Simulation summary

At the CCSD(T)//ωB97X-D3(BJ) level, the gas-phase protolysis AlCl2F + HCl → AlCl3 + HF (remark: the same calculation in ωB97M-V missed its lab check on activation energies; the saddle lies below the separated products) shows an activation enthalpy ΔH‡ at 298 K for the singlet pathway from isolated reactants of -9.7 kJ mol⁻¹.
According to r²SCAN, O-deficient site (V_O) with added S close to the a-SiO2/a-InGaZnO4 interface (3.3 angstroms inside the InGaZnO4 (amorphous) from interface 1) (remark: one site in one model; a metastable level in HSE06; the glass itself may hold the carrier; includes a wider rearrangement of the stack; an unsure charge correction; its depth differs with its charge; the same calculation in HSE06 missed its lab check) has an Et − Ev (+3/+2), a-InGaZnO4 of 0.55 eV.